First-principles data

Calculations on the complex formed by oxygen on the nitrogen site and sulfur on the nitrogen site (O$_\text{N}$–S$_\text{N}$) in zinc-blende BN (ground-state configuration in each charge state) with DD-r2SCAN (remark: the pair may not be bound; not checked against measurements) yield a lowest eigenvalue of the elastic dipole tensor in charge state +2, with the Fermi level at the VBM (positive for lattice expansion) of 24.1 eV, an intermediate principal value of the elastic dipole tensor (positive = expansive) for charge state +2, Fermi level at the VBM of 26.5 eV and a P$_1$ in the +2 charge state for E$_F$ = E$_v$ (elastic dipole principal values ordered P$_1$ ≥ P$_2$ ≥ P$_3$, positive for dilatation of the crystal) of 27.0 eV.
Calculations on the recoil ejection of H from the surface of Si(111) surface with every top-layer atom capped by a single H (single trajectory, 3.886 eV given to the H on top of the slab (1 H-Si bond to the surface), directed 25° off the outward normal along a random unobstructed azimuth, 1.15 nm² lateral cell, 0 K) with r2SCAN molecular dynamics yield a height gained by the hydrogen atom after 2.46 fs of 0.56 Å, a height gained by the hydrogen atom after 5.24 fs of 1.00 Å, a height gained by the hydrogen atom after 10.72 fs of 1.54 Å, a height gained by the hydrogen atom after 18.07 fs of 2.03 Å and a height gained by the hydrogen atom after 27.63 fs of 2.55 Å.